Computed values

According to HSE12, Ti<sub>2</sub>NbAl<sub>9</sub> in I4/mmm, #139 has a DOS near E<sub>F</sub> (about ±0.4 eV) of 0.242 states/eV per atom.

At the r²SCAN+SOC level, neutral antisite Ge on the Ru sublattice (Ge<sub>Ru</sub>) in LaRu<sub>2</sub>GeP in I4mm, #107 (cell size N<sub>atoms</sub> = 25) shows a DOS near E<sub>F</sub> (about ±0.4 eV) of 0.481 states/eV per atom.

At the HSE06 level, a neutral missing Si atom (v<sub>Si</sub>) (5-fold site) in CaCu<sub>4</sub>Si<sub>3</sub> in P4/mmm, #123 (cell size N<sub>atoms</sub> = 32) shows a DOS near E<sub>F</sub> (about ±0.4 eV) of 0.275 states/eV per atom.

According to PBEsol, a substitutional Br impurity at the C site (Br<sub>C</sub>) in Mo<sub>2</sub>GaC MAX phase in P6<sub>3</sub>/mmc, #194 (1 of 8 replaced) has a DOS near E<sub>F</sub> (about ±0.4 eV) of 0.566 states/eV per atom.

According to r²SCAN+rVV10, Y2CrPt3Si4 in P-4m2 has a DOS near E<sub>F</sub> (about ±0.4 eV) of 0.343 states/eV per atom, a spin polarization P close to the Fermi level of -1.40 % and a maximum site-projected spin moment of 2.868 Bohr magnetons.

According to rVV10, a substitutional Nb impurity at the Ta site (Nb<sub>Ta</sub>) (site 2 of 2) in ordered TaW<sub>0.5</sub>Mo<sub>0.5</sub>Se<sub>4</sub> in P3m1, #156 (1 of 6 replaced) has a DOS near E<sub>F</sub> (about ±0.4 eV) of 0.387 states/eV per atom.

At the PBEsol level, a substitutional Al impurity at the Sn site (Al<sub>Sn</sub>) (site 1 of 3) in LaPtSn<sub>2</sub> in P2<sub>1</sub>/m, #11 (1 of 16 replaced) shows a DOS near E<sub>F</sub> (about ±0.4 eV) of 0.387 states/eV per atom.

According to PBEsol, a substitutional Bi impurity at the Sb site (Bi<sub>Sb</sub>) (10-fold site) in Au<sub>7</sub>Sb<sub>3</sub> in C2/m, #12 (with 16.7% bismuth) has a DOS near E<sub>F</sub> (about ±0.4 eV) of 0.367 states/eV per atom.

At the rev-vdW-DF2 level, a neutral B interstitial defect (B<sub>i</sub>) in Hf<sub>3</sub>ZrIn<sub>3</sub> in P6<sub>3</sub>/m, #176 (cell size N<sub>atoms</sub> = 28) shows a DOS near E<sub>F</sub> (about ±0.4 eV) of 0.688 states/eV per atom.

According to rev-vdW-DF2, a neutral missing Ti atom (v<sub>Ti</sub>) (site 2 of 2) in TiWN<sub>2</sub> in P3m1, #156 (cell size N<sub>atoms</sub> = 32) has a DOS near E<sub>F</sub> (about ±0.4 eV) of 0.494 states/eV per atom.

At the PBEsol level, neutral antisite Co on the Cu sublattice (Co<sub>Cu</sub>) in CoNi<sub>2</sub>Cu in P4/mmm, #123 (cell size N<sub>atoms</sub> = 32) shows a DOS near E<sub>F</sub> (about ±0.4 eV) of 1.011 states/eV per atom, a spin polarization P close to the Fermi level of -60.00 %, a M<sub>tot</sub> per cell of 23.95 Bohr magnetons and a maximum site-projected spin moment of 1.763 Bohr magnetons.

At the BEEF-vdW level, SrPtZn in Pnma, #62 shows a DOS near E<sub>F</sub> (about ±0.4 eV) of 0.329 states/eV per atom.

At the PBEsol level, a substitutional Ge impurity at the Ga site (Ge<sub>Ga</sub>) in Ti<sub>2</sub>Ni<sub>4</sub>CdGa in P4/mmm, #123 (1 of 4 replaced) shows a DOS near E<sub>F</sub> (about ±0.4 eV) of 1.040 states/eV per atom.

At the r²SCAN+rVV10 level, Sr<sub>3</sub>Mg<sub>2</sub>In<sub>9</sub> in C2/m, #12 shows a DOS near E<sub>F</sub> (about ±0.4 eV) of 0.362 states/eV per atom.

According to r²SCAN+SOC, a substitutional Na impurity at the Ge site (Na<sub>Ge</sub>) in A15 Nb<sub>3</sub>Ge in Pm-3n, #223 (1 of 8 replaced) has a DOS near E<sub>F</sub> (about ±0.4 eV) of 1.006 states/eV per atom.

At the r²SCAN level, TiTa3Mn8 in P3m1 shows a DOS near E<sub>F</sub> (about ±0.4 eV) of 0.835 states/eV per atom, a spin polarization P close to the Fermi level of 30.38 % and a maximum site-projected spin moment of 1.490 Bohr magnetons.

At the SOGGA level, Mg<sub>2</sub>HfFeRh<sub>4</sub> in P4/mmm, #123 shows a DOS near E<sub>F</sub> (about ±0.4 eV) of 0.364 states/eV per atom, a spin polarization P close to the Fermi level of -3.47 % and a maximum site-projected spin moment of 3.214 Bohr magnetons.

At the r²SCAN+rVV10 level, YCuIn in P31m, #157 shows a DOS near E<sub>F</sub> (about ±0.4 eV) of 0.425 states/eV per atom.

According to r²SCAN, a substitutional Te impurity at the Se site (Te<sub>Se</sub>) in YScSe<sub>2</sub> in R-3m, #166 (1 of 14 replaced) has a DOS near E<sub>F</sub> (about ±0.4 eV) of 0.551 states/eV per atom.

According to LDA (VWN), Fe substituting for Pd in PdIn in Pm-3m (25% Fe) has a DOS near E<sub>F</sub> (about ±0.4 eV) of 0.368 states/eV per atom, a spin polarization P close to the Fermi level of 1.69 %, a M<sub>tot</sub> per cell of 1.836 Bohr magnetons and a maximum site-projected spin moment of 2.095 Bohr magnetons.

According to LAK, ω-Ti has a DOS near E<sub>F</sub> (about ±0.4 eV) of 0.929 states/eV per atom.

According to PBEsol, a neutral C interstitial in Yb5Sn3 in I4/mcm (32-atom cell) (remark: doubtful: it relaxed to a cell whose proportions differ from the given one's by over 8%) has a DOS near E<sub>F</sub> (about ±0.4 eV) of 7.772 states/eV per atom.

According to r²SCAN+rVV10, a substitutional Pb impurity at the Si site (Pb<sub>Si</sub>) (site 3 of 3) in Y<sub>2</sub>Ir<sub>3</sub>GaSi<sub>4</sub> in C222, #21 (1 of 12 replaced) has a DOS near E<sub>F</sub> (about ±0.4 eV) of 0.426 states/eV per atom.

At the PBEsol level, a substitutional Mn impurity at the W site (Mn<sub>W</sub>) (6-fold site) in HfW<sub>2</sub> in P6<sub>3</sub>/mmc, #194 (1 of 24 replaced) shows a DOS near E<sub>F</sub> (about ±0.4 eV) of 0.537 states/eV per atom.

At the r²SCAN-L level, a neutral N interstitial in Zr6FeGa2 in P-62m (27-atom cell) shows a DOS near E<sub>F</sub> (about ±0.4 eV) of 0.976 states/eV per atom.

At the HSE06 level, neutral interstitial Si (Si<sub>i</sub>) in Ca<sub>5</sub>InSi<sub>2</sub> in Fmmm, #69 (cell size N<sub>atoms</sub> = 32) shows a DOS near E<sub>F</sub> (about ±0.4 eV) of 0.412 states/eV per atom.

According to PBEsol, a substitutional W impurity at the Fe site (W<sub>Fe</sub>) in Fe<sub>3</sub>Pt in Pm-3n, #223 (1 of 24 replaced) has a DOS near E<sub>F</sub> (about ±0.4 eV) of 0.936 states/eV per atom, a spin polarization P close to the Fermi level of -41.87 %, a M<sub>tot</sub> per cell of 62.27 Bohr magnetons and a maximum site-projected spin moment of 2.744 Bohr magnetons.

At the r²SCAN+rVV10 level, Sc5Ga2Sn in Fmmm shows a DOS near E<sub>F</sub> (about ±0.4 eV) of 0.936 states/eV per atom.

At the LDA level, a neutral missing Cu atom (v<sub>Cu</sub>) (16-fold site) in LaCu<sub>5</sub> in F-43m, #216 (cell size N<sub>atoms</sub> = 24) shows a DOS near E<sub>F</sub> (about ±0.4 eV) of 0.460 states/eV per atom.

At the vdW-DF3-opt1 level, a neutral N interstitial defect (N<sub>i</sub>) in YSc<sub>5</sub>S<sub>6</sub> in C2/m, #12 (cell size N<sub>atoms</sub> = 36) shows a DOS near E<sub>F</sub> (about ±0.4 eV) of 0.490 states/eV per atom.

At the HISS level, neutral interstitial Te (Te<sub>i</sub>) in Y<sub>6</sub>ZnTe<sub>3</sub>S<sub>2</sub> in C2/m, #12 (cell size N<sub>atoms</sub> = 36) (remark: doubtful: a label or description may not fit the structure that was computed) shows a DOS near E<sub>F</sub> (about ±0.4 eV) of 0.351 states/eV per atom.

According to AM05, Rh8Pt3 in C2/m has a DOS near E<sub>F</sub> (about ±0.4 eV) of 1.544 states/eV per atom.